{"formula": "hydroxylated monoclinic HfO2(001), with 7.6 bridging OH per nm², then modified (added HCl: 0.9 per nm²)", "case": "recoil ejection of Cl from the surface, outermost Cl atom with 1 Cl-Hf bond to the surface, recoil along the outward surface normal, 1.06 nm² cell, 0 K", "xc": "HSE06 on r2SCAN geometries", "remark": "not checked against measurements", "unrelaxed removal energy of neutral Cl (all atoms fixed) [eV]": 5.57}
{"formula": "H-terminated Si(111) (one H per surface Si atom)", "case": "recoil ejection of H from the surface, PKA: outermost H, H-Si bonds to the surface: 1, polar angle 50° from the outward normal, random unblocked azimuth, 1.15 nm² cell, 0 K", "xc": "RPBE on r2SCAN geometries", "remark": "the same calculation in r2SCAN missed its lab check on differences between elements' cohesive energies", "unrelaxed removal energy of neutral H (all atoms fixed) [eV]": 3.36}
{"formula": "clean Mo(110) surface after addition of 7.2 Br/nm²", "case": "recoil ejection of MoBr2 from the surface, kick along the outward normal to the group MoBr2 as a whole with ligands that it shared with its neighbours, which has 10 Mo-Mo and 4 Br-Mo bonds to the surface and whose Mo lies 2.08 Å below the highest atom, 0.84 nm² cell at 0 K", "xc": "r2SCAN", "remark": "this method missed its lab check on differences between elements' cohesive energies", "energy to remove a neutral MoBr2 fragment to infinity without any relaxation [eV]": 9.48}